r2SCAN run on GaN:O (P63mc, [O] = 1.2×10²¹ cm⁻³, 2.78% of N sites), regular array of uncharged dopant atoms, r2SCAN-optimized cell of the undoped host, site point group 3m (remark: not checked against measurements) finished: avg. NN bond length at the O atom = 2.019 Å, min. NN distance of O = 2.017 Å, largest first-shell O–neighbor separation = 2.026 Å, O displacement from the substitutional site = 0.01 Å, mean undoped-host bond length at the substitution site = 1.948 Å